Computed values

* α-cristobalite SiO2(101) surface with 4.9 single silanol groups per nm², band of the C-C stretch of CH3 bonded to C (mixed with the Si-O stretch of O bonded to C and Si; O-C stretch of CH2 bonded to C and O; one mode per cell) at the reacting site after the step O-H* + SiMe3(OEt) → O-SiMe2(OEt)* + CH4, cell area 1.6 nm²: DFT (PBEsol) (remark: not checked against measurements; the product may have lower forms) infrared intensity per cell for polarization perpendicular to the surface 50 km/mol
* β-Si3N4(0001) covered with NH2 (6.0 nm⁻²) and NH (6.0 nm⁻²), band of the Si-N stretch of NH2 bonded to Hf and Si (3 modes per cell) at the reacting site before the step N-H* + N-Hf(NH2)3* → (N)2Hf(NH2)2* + NH3 (earlier: HfCl4 binds at N-H and loses Cl as HCl, then NH3 replaces the grafted group's Cl with NH2, releasing HCl (three times)), cell area 1.5 nm²: rev-vdW-DF2 (remark: not checked against measurements) infrared intensity per cell for polarization perpendicular to the surface 12 km/mol
* clean Si(001)-2×1, band of the antisymmetric Ge-Si stretch of Si bonded to two Cl and two Ge (mixed with the skeletal bend at Si bonded to two Cl and two Ge; one mode per cell) at the reacting site after the step SiCl2(g) → SiCl2* (at neighbouring atoms of two dimers in one row (bare Ge and bare Ge)), 2.4 nm² cell: r2SCAN+rVV10 (remark: not checked against measurements; the product may have lower forms) infrared intensity per cell for polarization perpendicular to the surface 0.3 km/mol